Computed values

TiZr3Hf3N7 (space group I4mm) was studied in HSE06, where its D(E) averaged from about 0.4 eV below to about 0.4 eV above E_F equals 0.286 states/eV per atom.
Within r²SCAN+SOC, a Cu atom occupying an Ag lattice site (CuAg) (site 3 of 3) in SnZn6Ag6 (space group C2/m) (1-in-12 replacement) (remark: doubtful: the cells may differ in a second way, such as a distortion that only some of them made, so their differences needn't come from the stated change) is found to have a D(E) averaged from about 0.4 eV below to about 0.4 eV above E_F of 0.255 states/eV per atom.
Within HSE06, a P atom occupying an As lattice site (PAs) in Pd7MgSb2As2 (space group C2/m) (1-in-8 replacement) is found to have a D(E) averaged from about 0.4 eV below to about 0.4 eV above E_F of 0.363 states/eV per atom.
An Au atom occupying a Cu lattice site (AuCu) (next to 8 Al and 4 Pt) in Al3Cu2Pt3 (space group P4mm) (1-in-8 replacement) was studied in r2SCAN, where its D(E) averaged from about 0.4 eV below to about 0.4 eV above E_F equals 0.343 states/eV per atom.